First-principles data

## one Hf atom on free-standing graphene with a divacancy whose 4 rim atoms are alternately substituted by N and O
HSE06+rVV10 on r²SCAN+rVV10 geometries results
remark: not checked against measurements; a trap on the path costs more to leave; leaving the opening costs more
barrier to pass through the sheet from where it lands: 2.59 eV

## gas-phase reaction SiO(OH)⁻ → SiO + OH⁻
ωB97M-V//ωB97X-D3(BJ) results
remark: not checked against measurements
dissociation energy at 0 K: 3.40 eV

## isolated Fe⁰–In⁰ atom pair, collision: head-on, energy: CM frame, electronic state: lowest found
scalar-relativistic ωB97M-V results
remark: not checked against measurements
distance of closest approach (at 1 eV): 2.032 Å
distance of closest approach (at 3 eV): 1.883 Å
distance of closest approach (at 10 eV): 1.643 Å
distance of closest approach (at 30 eV): 1.387 Å
distance of closest approach (at 100 eV): 1.100 Å
distance of closest approach (at 300 eV): 0.843 Å

## reaction Mo(PhEt)2(g) + 32/3 O3(g) → Mo(s) + 16 CO2(g) + 10 H2(g), PhEt: ethylbenzene
r²SCAN+rVV10//rev-vdW-DF2 results
remark: this method missed its lab check, putting depositions too far uphill
electronic reaction energy: -80.03 eV
reaction free energy with each gas at 1 bar (200 °C): -90.07 eV
reaction free energy with each gas at 1 bar (300 °C): -91.89 eV
reaction free energy with each gas at 1 bar (400 °C): -93.72 eV

## (010)-oriented YF3 surface, reaction Y(OCH3)* + 2 F* → Y vacancy + YF2(OCH3)(g) at a top Y atom (originally bonded to 8 F), surface unit cell of 1.66 nm²
r²SCAN+rVV10 results
remark: not checked against measurements
desorption energy of the etch product: 6.61 eV

## orthorhombic ZrSi2 (No. 63), neutral vacant Si site (Va_Si), energetically preferred site on the Si sublattice, atom removed to a reservoir of elemental silicon
PBEsol on rescaled r²SCAN geometries results
remark: not checked against measurements
formation energy: 1.29 eV

## surface reaction CH2NH2_ads → CH2NH_ads + H_ads on single-crystal Ir(111)
RPBE//rev-vdW-DF2 results
activation barrier from the adsorbed reactant: 1.33 eV

## gaseous InH, name: indium monohydride
binary-encounter-Bethe (BEB) theory on Hartree-Fock orbitals with an ωB97M-V threshold results
remark: not checked against measurements
electron-impact ionization rate coefficient (Maxwellian electrons, kT = 2 eV): 6.6e-16 m³/s
electron-impact ionization rate coefficient (Maxwellian electrons, kT = 3 eV): 3.4e-15 m³/s
electron-impact ionization rate coefficient (Maxwellian electrons, kT = 5 eV): 1.5e-14 m³/s
electron-impact ionization rate coefficient (Maxwellian electrons, kT = 10 eV): 5.3e-14 m³/s

## zirconium-doped tetragonal HfO2 (P42/nmc) at 50% cation substitution, dopants stacked in consecutive adjacent cation planes normal to the polar structure's b axis, variable-cell relaxation to zero stress, Hf16Zr16O64 supercell
HSE06 results
computed band gap (counting any defect levels): 5.96 eV

## amorphous HfO2 with 6.7 OH per 100 Å² of surface, reaction [C4H9S]* + HfCl4 → Cl* + [C4H9S]HfCl3 at a full inhibitor layer of butanethiol (bound by BuSH + OH* → C4H9S* + H2O; 3.3 per nm²), less one molecule per cell,, lateral cell area 1.19 nm², under 10 Pa of gas
transition-state theory on ωB97M-V//r²SCAN+rVV10 results
remark: not checked against measurements; from a constrained structure, not a true saddle; one patch of a glass that a learned potential made; the constraint may raise the top; the separated products may be too high; with estimated vibrations
log10 of the net rate per site in s⁻¹, ignoring competing reactions (150 °C): -9.4
log10 of the net rate per site in s⁻¹, ignoring competing reactions (250 °C): -3.9
log10 of the net rate per site in s⁻¹, ignoring competing reactions (350 °C): -0.1

## Ga-doped rutile TiO2 with 2 Ga replacing Ti and 1 O vacancy per 8 formula units, fully strained (110) epilayer on MoO2, lowest-energy configuration sampled, SG P1, axes as in ideal rutile, a ≤ b
PBEsol results
remark: not checked against measurements; for one orientation of the dopants; undoped rutile TiO2 comes out much too soft; includes local shifts around the defects
mean polar displacement of Ti along a: 0.012 Å
mean polar displacement of Ti along b: 0.050 Å
mean polar displacement of Ti along c: 0.061 Å

## W_5/hydroxylated α-Al2O3(0001) with 15.3 μ-OH per nm², lowest-energy geometry found, no chemical reaction with the support
rev-vdW-DF2 results
remark: the same calculation in r2SCAN+rVV10 missed its lab check; rests on an intact structure that is metastable against reacting with the surface
binding energy per atom against isolated adatoms (positive if bound): 3.99 eV
energy per atom relative to the bulk metal: 3.48 eV
binding energy per atom against free atoms (positive if bound): 5.25 eV
energy to split into adsorbed clusters of 3 and 2 atoms: 6.58 eV

## aqueous cleavage of the Si-O bond of SiF3-OSO2OH (a cluster model of SiO2 in sulfuric acid) by OH⁻, explicit solvation by 3 further H2O, 1 mol dm⁻³ etchant, by an associative mechanism
ωB97M-V/C-PCM//B3LYP-D4 results
remark: this method missed its lab check
Gibbs energy barrier at 25 °C (largest rise from the reactants or any minimum reached first): 21.3 kJ/mol
log10 of the Eyring rate per bond in s⁻¹ (25 °C, 1 mol/L of etchant): 9.1

## amorphous SiO2 with 4.1×10¹⁴ OH/cm², reaction O-H* + (O)2SiHCl* → (O)3SiH* + HCl (later ligand exchange; following O-H* + SiHCl3 → O-SiHCl2* + HCl and then O-H* + O-SiHCl2* → (O)2SiHCl* + HCl; the grafted Si is bonded to two O of the surface), surface cell area 1.45 nm²
ωB97M-V//r²SCAN+rVV10 with a CCSD(T) cluster correction results
remark: not checked against measurements; may be largely strain; one patch of a glass that a learned potential made
reaction energy (to the separated products): 1.87 eV
reaction energy (to the adsorbed products, before desorption): 1.68 eV
desorption energy of the gaseous product: 0.19 eV

## isolated Ne⁰–Mn⁰ atom pair, for the lowest-energy unrestricted determinant found
scalar-relativistic MP2 results
remark: unlike r2SCAN's
net number of unpaired spins (0.9 Å apart): 3
net number of unpaired spins (1.3 Å apart): 5

## clean (0001) surface of cobalt, HfCl4 adsorbed on a full inhibitor layer of butanal (bound by butanal → C4H7O* + ½ H2; 6.1 per nm²), less one molecule per cell,, 1.47 nm² surface unit cell
rev-vdW-DF2//r²SCAN+rVV10 results
remark: not checked against measurements; the reference layer relaxed to a lower form
molecular adsorption energy (negative if bound): -0.16 eV

## clean monoclinic ZrO2(-111) surface, C atom (in C3H9Si; bonded to 3 H and Si; one of 3 alike) of reacted SiMe3(NHSiMe3) (split into C3H9Si (on O) and C3H10NSi (on Zr)), θ = 0.75 nm⁻²
HSE06 ΔSCF on r²SCAN+rVV10 geometries results
remark: its lab check passed, but had no case like this; other products may be lower
core-level C 1s binding energy (from the vacuum level of the adsorbate-free surface, calibrated to one measured line): 289.39 eV

## 3C-SiC, vacant C site (Va_C), 3C polytype, charge +1, spin 1/2, about Cs symmetry, nucleus: Si with 3 C at 1.86 to 1.90 Å, with the most spin
HSE06 results
net spin on the atom (in its Voronoi cell): 0.164 electrons
net s spin on the atom (in its PAW sphere): 0.015 electrons
net p spin on the atom (in its PAW sphere): 0.052 electrons
net d spin on the atom (in its PAW sphere): 0.007 electrons

## Ni_2 on clean GaN(10-10), lowest-energy geometry found, no chemical reaction with the support
HSE06+D3(BJ)//r²SCAN+rVV10 results
remark: the same calculation in r2SCAN+rVV10 missed its lab check
binding energy per atom against isolated adatoms (positive if bound): 0.46 eV
energy to detach one atom as an isolated adatom: 0.92 eV
binding energy per atom against free atoms (positive if bound): 2.93 eV

## amorphous oxide of In and Ga in the atomic ratio 1:1, Ga atom (neighbours O at 1.86, 1.88, 1.90, 1.98 and 1.98 Å; nearest metal Ga at 2.88 Å; 3.92 Å from the defect) at an O vacancy (charge +2; the missing O was bonded to 2 In and 1 Ga; nearest metals In at 2.1 Å, In at 2.7 Å, Ga at 3.0 Å, Ga at 3.1 Å and Ga at 3.2 Å)
LAK on r²SCAN geometries results
remark: such values missed their lab check; a learned potential made the glass; includes a lasting rearrangement of the glass
quadrupole coupling C_Q of ⁷¹Ga: 11.4 MHz
field-gradient asymmetry η: 0.82

## B2 RhAl (Pm-3m), averaged over orientations, single crystal with fully diffuse surfaces
r²SCAN with spin–orbit coupling + a Boltzmann size-effect model results
remark: not checked against measurements; its bulk resistivity comes from a calculation that missed its lab check
thin-film resistivity at 295 K (5 nm thick): 19.8 μΩ cm
thin-film resistivity at 295 K (10 nm thick): 13.0 μΩ cm
thin-film resistivity at 295 K (20 nm thick): 9.04 μΩ cm
thin-film resistivity at 295 K (50 nm thick): 6.30 μΩ cm

## breaking of the silicon–silicon bond in Si(GeH3)(SiH3)(OH)-SiH3 (a molecular model of SiGe) by the OH⁻ ion in water, explicit solvation by 3 further H2O, 1 mol dm⁻³ etchant, by an associative mechanism
ωB97M-V/SMD//B3LYP-D4 results
remark: this method missed its lab check
gas-phase electronic part of the Gibbs energy barrier at 25 °C: 23.2 kJ/mol
continuum solvation part of the Gibbs energy barrier at 25 °C: 21.7 kJ/mol
zero-point part of the Gibbs energy barrier at 25 °C: 0.3 kJ/mol
thermal enthalpy part of the Gibbs energy barrier at 25 °C: -5.3 kJ/mol
entropic (-TΔS) part of the Gibbs energy barrier at 25 °C: 14.1 kJ/mol

## ScF3(100) slab at its fivefold-coordinated site, reaction Sc* + 3 F* + 2 HNMe2(g) → Sc vacancy + ScF(NMe2)2(g) + 2 HF(g) at a top Sc atom (originally bonded to 5 F), surface unit cell of 1.62 nm²
r²SCAN+rVV10 results
remark: this method missed its lab check on which materials etch; the vacancy's form may be peculiar to r2SCAN+rVV10
overall reaction energy per atom removed: 8.02 eV

## p(2×2) asymmetric-dimer structure of clean Si0.5Ge0.5(100), reaction Ge2H6 → GeH2* + H* + GeH3* (in which further bonds part too), 1.22 nm² surface unit cell
optB88-vdW//r²SCAN+rVV10 results
remark: not checked against measurements; one random arrangement of the alloy; other bonds change too
reaction energy (from the separated reactants to the adsorbed products): -1.89 eV